2H-WSe₂, -3% uniaxial strain along [0001] | r2SCAN+rVV10 | E_strain: 3.497 meV per atom | uniaxial normal stress (compression negative): -1.863 GPa
AgCuAl₂O₄ [P6̄m2], +1% biaxial strain in the (0001) plane, other dimensions held | rMS-RPBEl | E_strain: 2.029 meV per atom | average of the two in-plane principal stresses (tension taken as positive): 3.507 GPa
wurtzite SiC, -3% uniaxial strain along [0001] | Vashishta (force field) | E_strain: 8.159 meV per atom | uniaxial normal stress (compression negative): -8.202 GPa
InNbO₄ [Pnc2], +1.2% biaxial strain in the (001) plane | r²SCAN | E_strain: 3.227 meV per atom | average of the two in-plane principal stresses (tension taken as positive): 3.528 GPa
SiGe [P3̄m1], -1.5% biaxial strain in the (0001) plane | r²SCAN | E_strain: 6.926 meV per atom | average of the two in-plane principal stresses (tension taken as positive): -3.445 GPa
Li₂O [P4₂/mnm], -0.75% uniaxial strain along [100] | r²SCAN | E_strain: -0.147 meV per atom | uniaxial normal stress (compression negative): 0.177 GPa
B3P2Sb [P3m1], +1.5% biaxial strain in the (0001) plane, other dimensions held | r²SCAN | E_strain: 6.743 meV per atom | average of the two in-plane principal stresses (tension taken as positive): 5.194 GPa
orthorhombic V₂O₅ [Pmmn], +3% uniaxial strain along [010] | GGA-PBEsol | E_strain: 3.765 meV per atom | uniaxial normal stress (compression negative): 3.296 GPa
TaPt [Cmcm], -3% biaxial strain in the (010) plane | GGA-PBEsol (remark: doubtful) | E_strain: 36.64 meV per atom
Cu2Ga2Se3Te [C2], +2.4% shear strain between [100] and [010] | DFT-LDA | E_strain: 1.731 meV per atom | shear stress component: 1.032 GPa
HfSSe [P3m1], -1.5% biaxial strain in the (0001) plane | rev-vdW-DF2 | E_strain: 5.517 meV per atom | average of the two in-plane principal stresses (tension taken as positive): -2.409 GPa
hexagonal diamond Si, +1% uniaxial strain along [0001] | WC | E_strain: 1.226 meV per atom | uniaxial normal stress (compression negative): 1.934 GPa
CaIn₂O₄ [Fd3̄m], -1.2% biaxial strain in the (001) plane | r2SCAN+rVV10 | E_strain: 1.390 meV per atom | average of the two in-plane principal stresses (tension taken as positive): -1.331 GPa
InGa3P2Sb2 [R3m], +4.5% shear strain between [11-20] and [1-100] | r2SCAN+SOC | E_strain: 5.783 meV per atom | shear stress component: 1.517 GPa
PbTiO3 [P21/m], -1.5% biaxial strain in the (100) plane | GGA-PBEsol | E_strain: 1.481 meV per atom | average of the two in-plane principal stresses (tension taken as positive): -1.014 GPa
TiNBr [R-3m], -2% uniaxial strain along [11-20] | r2SCAN+rVV10 | E_strain: 2.998 meV per atom | uniaxial normal stress (compression negative): -3.013 GPa